{"compound": "LiCoRh2F12", "space_group": "R-3", "method": "r²SCAN+U+rVV10", "V/N [Å³ per atom]": 11.6}
{"compound": "GaBN₂", "space_group": "Pm", "method": "r2SCAN meta-GGA", "V/N [Å³ per atom]": 10.2}
{"compound": "silver platinum selenide Ag₄PtSe₃", "space_group": "P3", "method": "r²SCAN+rVV10", "V/N [Å³ per atom]": 20.3}
{"compound": "YSn2TaN4", "space_group": "I-42m", "method": "r²SCAN+rVV10", "V/N [Å³ per atom]": 15.1}
{"compound": "AgCo2InTe6", "space_group": "P21", "system": "no spin", "method": "r²SCAN+rVV10", "V/N [Å³ per atom]": 26.6}
{"compound": "cadmium iron sulfide CdFe₂S₄", "space_group": "I4̄2m", "method": "r²SCAN+rVV10", "V/N [Å³ per atom]": 21.7}
{"compound": "lanthanum bismuth oxide LaBiO₂", "space_group": "P1̄", "method": "r²SCAN+rVV10", "V/N [Å³ per atom]": 21.2}
{"compound": "La2SnO5", "space_group": "C2/c", "method": "r²SCAN+rVV10", "V/N [Å³ per atom]": 13.9}